Compound; Case; Functional; Remark; Result
vapor-phase conversion of NbCl5 and AlI3 into NbCl4I and AlClI2 by exchange of ligands; -; PW6B95-D3(BJ)//ωB97X-D3(BJ); not checked against measurements; molar reaction enthalpy ΔrH at T = 298 K -5.0 kJ/mol
gas-phase reaction CH3N(CH3)CH2CH2NCH2 → CH3N(CH3)CHCH2 + CH2NH; -; ωB97M(2)//PBE0-D3(BJ); not checked against measurements; enthalpy change for the reaction at 298 K 57.9 kJ/mol
the gas-phase reaction Rh(EtCp)(cod) → RhH(cod) + cyclo[C(CHCH3)CHCHCHCH]; cod: 1,5-cyclooctadiene; ωB97M(2)//PBE0-D3(BJ); not checked against measurements; enthalpy change for the reaction at 298 K 354.4 kJ/mol
gas-phase reaction Mo((CH3)3CN)2(N(CH3)2)2 → Mo((CH3)3CN)(N(CH3)2)2 + (CH3)3CN; -; optB88-vdW//PBE0-D3(BJ); "not checked against measurements; a ground state's spin is unsure; a species has a lower, rearranged form"; enthalpy change for the reaction at 298 K 495.6 kJ/mol
vapor-phase conversion of ScBr3 and Si2H6 into ScHBr2 and SiH3SiH2Br by exchange of ligands; -; ωB97M-V//ωB97X-D3(BJ); not checked against measurements; "molar reaction enthalpy ΔrH at T = 298 K 129.7 kJ/mol; Gibbs free energy change for the reaction at 100 °C and 1 bar 118.2 kJ/mol; Gibbs free energy change for the reaction at 200 °C and 1 bar 114.6 kJ/mol; Gibbs free energy change for the reaction at 300 °C and 1 bar 110.8 kJ/mol; Gibbs free energy change for the reaction at 400 °C and 1 bar 106.9 kJ/mol"
gas-phase reaction Ti(OMe)4 + SiH4 → TiH(OMe)3 + SiH3(OMe); -; ωB97M(2)//PBE0-D3(BJ); not checked against measurements; ΔH(298 K) of reaction 63.2 kJ/mol
the gas-phase protolysis MoCp(CO)2(NO) + N2H4 → Mo(NH2NH)(CO)2(NO) + CpH; -; PBE0-D3(BJ)//ωB97X-D3(BJ); the same calculation in ωB97M-V missed its lab check on transition metals' reaction enthalpies; molar reaction enthalpy ΔrH at T = 298 K 129.7 kJ/mol
the gas-phase reaction ZrBr4 + NH3 → ZrBr3(NH2) + HBr; -; ωB97M(2)//PBE0-D3(BJ); not checked against measurements; ΔH(298 K) of reaction 81.1 kJ/mol
the gas-phase reaction Ge(OEt)4 → Ge(OH)(OEt)3 + C2H4; -; PBE0-D3(BJ); not checked against measurements; "ΔH(298 K) of reaction 68.7 kJ/mol; entropy change of the reaction at 298 K and 1 bar 184 J/(mol K)"
gas-phase reaction SiF3(OMe) → SiHF3 + HCHO; -; r2SCAN-D4//PBE0-D3(BJ); not checked against measurements; ΔH(298 K) of reaction 206.4 kJ/mol
gas-phase reaction Ru(C2H5)Cp(CO) + Si(OH)2(OSiH3)2 → RuH(OSi(OH)(OSiH3)2)(C2H5)Cp(CO); "second reactant: a molecular model of a geminal silanol; surface modeled: silica"; PW6B95-D3(BJ)//ωB97X-D3(BJ); "not checked against measurements; a species has a lower, rearranged form"; molar reaction enthalpy ΔrH at T = 298 K 24.6 kJ/mol
gas-phase reaction PtF5 → PtF4 + F; -; r2SCAN+rVV10//PBE0-D3(BJ); "not checked against measurements; spin-orbit coupling is treated only roughly"; enthalpy change for the reaction at 298 K 156.6 kJ/mol
gas-phase reaction Al(C2H5)2I → AlH(C2H5)I + C2H4; -; r2SCAN+rVV10//PBE0-D3(BJ); the same calculation in ωB97M-V missed its lab check; enthalpy change for the reaction at 298 K 133.9 kJ/mol
gas-phase reaction RuCl3 + H2 → RuHCl2 + HCl; -; ωB97M(2)//PBE0-D3(BJ); not checked against measurements; ΔH(298 K) of reaction 12.2 kJ/mol
gas-phase silylation Ru(C2H5)Cp(CO)2 + SiH4 → Ru(SiH3)Cp(CO)2 + C2H6; -; PBE0-D3(BJ)//ωB97X-D3(BJ); not checked against measurements; molar reaction enthalpy ΔrH at T = 298 K -130.8 kJ/mol
the gas-phase abstraction BCl3 + SiH3 → BCl2 + SiH3Cl; -; PBE0-D3(BJ)//ωB97X-D3(BJ); -; molar reaction enthalpy ΔrH at T = 298 K 43.3 kJ/mol